According to DFT (PBEsol), Sc3Pt2Ag3 (space group P-62m) has a volume of 18 Å³/atom.

According to HSE06 hybrid DFT, a S_Cl center in a sheet of tungsten dichloride dioxide (with 25% sulfur) has a calculated gap between filled and empty levels of 1.315 eV, a net spin moment of the cell of 1 μB and a largest spin moment on one atom of 0.647 μB.

At the DFT-LDA level, the (11-20) facet of Ba2Pd6CuP (space group R-3m) (10.2-Å-thick slab) (remark: doubtful: it includes the strain energy of another functional's geometry) shows a surface energy of 1.3 J/m2.

According to BEEF-vdW, the (100) facet of Sr2Ti2Bi2OF2 (space group I4/mmm) (8.1-Å-thick slab) has a calculated band gap of 0.0 eV.

According to DFT (PBEsol), Zr substituting for Ti in MnTiVSe4 (space group P1) (1 in 4) (remark: doubtful: it relaxed to a cell whose proportions differ from the given one's by over 8%) has a substitution energy of -0.3 eV.

According to r²SCAN-L, Ti5GaSb2 (space group I4/mcm) (remark: doubtful: it includes the strain energy of another functional's geometry) has an energy of formation of -0.6 eV/atom.

At the DFT (PBEsol) level, the (10-10) facet of Pb4Cd2Se5Te (space group P-3m1) (3.7-Å-thick slab) shows a surface energy of 0.4 J/m2.

At the DFT (PBEsol) level, the (10-10) surface of CaAs (space group P-62m) (11.3 Å film) shows a calculated band gap of 0.0 eV.

At the DFT (PBEsol) level, an Au_Zn center (next to 2 Ag, 2 Ti and 8 Zn) in TiAgZn6 (space group P4/mmm) (1 in every 24 substituted) shows a substitution energy of -0.5 eV.

According to r2SCAN meta-GGA, the (001) facet of Ca2BiF (space group P4/nmm) (8.8-Å-thick slab) has an electron affinity of 2.2 eV.

At the DFT (PBEsol) level, a (110)-oriented slab of Au4Si (with a thickness of about 8 Å) shows a work function of 4.6 eV.

At the r2SCAN meta-GGA level, ordered Sn0.5Si0.5C3 (space group I-4) shows a hole mass (harmonic mean over directions) of 0.409 m_e and a median energy of the optical transitions of 7.210 eV.

According to rev-vdW-DF2, a neutral Pt vacancy (site 1 of 3) in La2Pt4Al3Sn (space group P-4m2) (30-atom cell) has a density of states within about 0.4 eV of the Fermi level of 0.552 states/eV per atom.

According to DFT (PBEsol), Fe2Pt (space group Pnma) has a lattice constant a of 5.234 Å, a lattice constant b of 3.705 Å and a lattice constant c of 7.912 Å.

According to r2SCAN meta-GGA, a neutral O interstitial in Ti10CuSb5 (space group C2) (32-atom cell, from the pure elements) has a defect formation energy of -4.3 eV.

At the SCAN+rVV10 level, V substituting for Mo (site 3 of 3) in a sheet of W2Mo3S2Se8 (1 in 6) (remark: doubtful) shows a work function of 5.5 eV.

According to MACE-MPA-0 (machine-learned potential), a Zn_Sc center in NaCl-type scandium monosulfide (1 in every 16 substituted) has a substitution energy of 3.0 eV.

According to DFT (PBEsol), the (110) facet of MgSc5Ir4 (space group P4/mmm) (4.4-Å-thick slab) has a surface energy of 1.6 J/m2.

At the PBEsol+D3(BJ) level, Al5Ga3Ge4O20 (space group P1) (remark: doubtful: it includes the strain energy of another functional's geometry) shows an energy of formation of -2.3 eV/atom.

According to HISS, a Sr_Y center (18-fold site) in Y2Pd5Cu5 (space group Pmmm) (1 in every 4 substituted) has a density of states within about 0.4 eV of the Fermi level of 0.233 states/eV per atom.

According to PET-OMat-S (machine-learned potential), a neutral In_Y center (next to 6 In, 3 Pd and 5 Rh) in Y2Rh3PdIn2 (space group P3m1) (32-atom cell, chemical potentials of the pure elements) has a defect formation energy of 1.5 eV.

At the DFT (PBEsol) level, the (001) facet of Sr2PdIn2 (space group C2/m) (11.0-Å-thick slab) shows a work function of 3.2 eV.

At the DFT (PBEsol) level, a Sn_In center in Ni9InSb2 (space group P4/mmm) (1 in every 4 substituted) shows a density of states within about 0.4 eV of the Fermi level of 0.648 states/eV per atom.

According to r2SCAN meta-GGA, Ga4SnSb2S (space group Fmm2) has a bulk modulus of 50 GPa.